First-principles data

* Hf₂PdCu(110) slab (P4/mmm), 9.2 Å film: rev-vdW-DF2 density of states within about 0.2 eV of the Fermi level 1.095 states/eV per atom
* Ca3Pd2Sn3 (C2/m), (010) surface, 6.9 Å film: hybrid DFT (HSE06) calculated band gap 0.00 eV
* Ru₅Rh (R32): vdW-DF-C09 density of states within about 0.2 eV of the Fermi level 0.897 states/eV per atom
* Mg₄Pt₂InAl(11-20) slab (P-6m2), 11.2 Å film: SG4 density of states within about 0.2 eV of the Fermi level 0.518 states/eV per atom
* Ru₂Si(010) slab (Pnma), 8.0 Å film: hybrid DFT (HSE06) (remark: doubtful: it includes the strain energy of another functional's geometry) surface energy 2.47 J/m²
* Ta₂NbRu₂Cu(110) slab (P4mm), 4.3 Å film: PET-OMat-S (machine-learned potential) surface energy 2.00 J/m²
* CaPtSi (P2₁3): DFT-LDA density of states within about 0.4 eV of the Fermi level 0.283 states/eV per atom
* Zn4As5P3 (P1): mBJ onset of strong absorption (10 per μm) 2.418 eV, reflectance at 589 nm 31.42 %, refractive index at 589 nm 3.551, extinction coefficient at 589 nm 0.044, refractive index at 193 nm 1.875, extinction coefficient at 193 nm 2.542
* Rb₄ZrTiSb₄ (I222): PET-OMat-S (machine-learned potential) energy of formation -0.46 eV per atom
* Nb₃MoN₄ (P-6m2), C on the N site (next to 6 Nb), 1 in 16: MS1 (remark: doubtful: it includes the strain energy of another functional's geometry) substitution energy 1.00 eV
* Ta₃Au(110) slab (P4/mmm), 9.5 Å film: LDA+SOC calculated band gap 0.00 eV [expt.: bulk Ta3Au (A15, Pm-3n): band gap 0 eV (a metal, no gap)]
* Ti₄CuZn(110) slab (P4/mmm), 10.3 Å film: optPBE-vdW work function 4.24 eV
* Ag₂HgSnSe₂Te₂ (C2), Au on the Ag site, 1 in 8: DFT (r2SCAN) lattice constant a 13.99 Å, lattice constant b 6.271 Å, lattice constant c 6.224 Å, mean distance from the doped site to its 4 nearest neighbours 2.729 Å, change in volume per atom -0.403 %
* HfWSi2C4 (P3m1): DFT (r2SCAN) reflectance at 589 nm 34.33 %, refractive index at 589 nm 2.983, extinction coefficient at 589 nm 1.518, refractive index at 193 nm 2.891, extinction coefficient at 193 nm 1.890
* Sn₃Si₃C₄Ge₂ (Cm): DFT-LDA (remark: doubtful: it includes the strain energy of another functional's geometry) energy of formation 0.54 eV per atom
* Ga3AlBAs5 (Cm), Fe substituting for Ga (site 2 of 3), 1 in 15: r²SCAN+rVV10 (remark: doubtful: it includes the strain energy of another functional's geometry) substitution energy 1.67 eV
* Mg₂Ir₃Zn₃ (Amm2), neutral Ir vacancy (site 1 of 2), 24-atom cell, from the pure elements: hybrid DFT (HSE06) (remark: doubtful: it includes the strain energy of another functional's geometry) defect formation energy 0.96 eV
* Sc₄P₃Te (P6₃/mmc), neutral P vacancy (site 1 of 2), 48-atom cell, from the pure elements: DFT (r2SCAN) defect formation energy 3.70 eV
* ZrW₂MoN₂(110) slab (P4mm), 4.3 Å film: HSE12+SOC (remark: doubtful) density of states within about 0.2 eV of the Fermi level 0.518 states/eV per atom
* Mg₂LaAu₄Zn(10-10) slab (R-3m), 5.2 Å film: DFT (PBEsol) surface energy 1.01 J/m²
* InAl5P2As4 (P3m1), neutral In vacancy, 48-atom cell: DFT (r2SCAN) mean outward shift of the defect site's first shell of neighbours -0.303 Å, largest shift of a host atom 0.440 Å
* HgZn₅S₄Se₂ (P1), neutral Hg-on-S antisite defect (site 1 of 4), 24-atom cell: HSEsol calculated widest gap near the Fermi level 0.824 eV, calculated gap between filled and empty levels 0.210 eV
* Ag3Sn2Sb2 (P-1): DFT (PBEsol) mean distance from Ag to its 7 nearest neighbours 2.850 Å
* Ca4Bi6O13 (Amm2), neutral O vacancy (site 1 of 5), 46-atom cell, from the pure elements: SevenNet-0 (machine-learned potential) defect formation energy 2.19 eV
* ScZrIrAg (F-43m): PET-MAD-S 1.6 (machine-learned potential) bulk modulus 133 GPa
* V7Rh (Im-3m), neutral V vacancy (next to 2 Rh and 6 V), 32-atom cell: r²SCAN+SOC density of states within about 0.4 eV of the Fermi level 1.190 states/eV per atom
* Cu3AgCd2Ge2Te8 (C2): DFT (PBEsol) energy of mixing from Cu2CdGeTe4 and Ag2CdGeTe4 in the I-42m structure 1.706 meV/atom
* In₅Cl₃I₂(010) slab (C2/m), 4.8 Å film: hybrid DFT (HSE06) surface energy 0.05 J/m²
* CsSnS3 (P-1), (110) surface, 14.4 Å film: TASK ionization potential 5.39 eV
* Rb2InBiBr4Cl2 (P1): SOGGA11-X (remark: doubtful: it includes the strain energy of another functional's geometry) energy of mixing from Rb2InBiCl6 and Rb2InBiBr6 in the R3 structure 1.314 meV/atom
* LaRu₂NiGa₄(10-10) slab (R-3m), 4.8 Å film: hybrid DFT (HSE06) density of states within about 0.2 eV of the Fermi level 0.471 states/eV per atom
* HgZnSeTe(11-20) slab (P3m1), 8.6 Å film: HISS ionization potential 6.01 eV